Computed values

Task: estimate the r2SCAN + spin-orbit coupling result for n-type conduction in PbGaO(BO3) in Pnma.
Answer: Seebeck coefficient (1e+18 cm⁻³ doping, 600 K) -705 μV/K, Seebeck coefficient (1e+19 cm⁻³ doping, 600 K) -507 μV/K, Seebeck coefficient (1e+20 cm⁻³ doping, 600 K) -310 μV/K and Seebeck coefficient (1e+21 cm⁻³ doping, 600 K) -122 μV/K

Task: estimate the r2SCAN meta-GGA result for LiCaMgSiN3 in C2/m.
Answer: heat of formation -1.2 eV atom⁻¹

Q: What does r2SCAN meta-GGA give for V2O3(SeO4)2 in C2/c (600 K)?
A: The single-grain lattice thermal conductivity κ_l (a axis, 100 nm grain) is 1.9 W m⁻¹ K⁻¹, the intragrain lattice thermal conductivity along b for a grain size of 100 nm is 1.3 W m⁻¹ K⁻¹ and the c-axis lattice thermal conductivity of a single 100 nm grain is 1.5 W m⁻¹ K⁻¹.

Q: What does r2SCAN meta-GGA give for CuCdAlS3 in Cm?
A: The Frohlich constant for electrons is 0.466, the polaron binding energy for electrons is 18 meV, the m*_pol (electron) is 0.23 m0, the hole–LO-phonon Fröhlich coupling α_h is 1.34, the hole-polaron binding energy E_b is 52 meV and the effective LO phonon energy ħω_LO is 38 meV.

Q: What does r2SCAN meta-GGA give for the Zn 2p core level of Zn2SnO4 in P4122 (reference: zinc, in space group 194)?
A: The core-level-to-VBM binding energy difference is 1019.63 eV, the BE shift is -2.17 eV, the initial-state contribution to the binding energy shift is -4.37 eV and the screening contribution to the core-level shift is 2.19 eV.

Q: What does r2SCAN meta-GGA give for X1-La2SiO5 (600 K)?
A: The cubic anharmonic force as a percentage of the harmonic force at classical thermal displacements is 20, the 100 × τ_4ph⁻¹/τ_total⁻¹ for heat-carrying modes is 11 and the 100 × κ_C/(κ_P + κ_C) is 43.

Task: estimate the r2SCAN meta-GGA result for ScRuSbO6 in P42nm.
Answer: rms atomic displacement of scandium per Cartesian direction at 298 K 0.064 Å, rms atomic displacement of ruthenium per Cartesian direction at 298 K 0.050 Å, rms atomic displacement of antimony per Cartesian direction at 298 K 0.052 Å and rms atomic displacement of oxygen per Cartesian direction at 298 K 0.073 Å

Task: estimate the r2SCAN meta-GGA result for Y2BiO5 in P21/c (remark: has imaginary modes).
Answer: largest imaginary phonon frequency -369 1/cm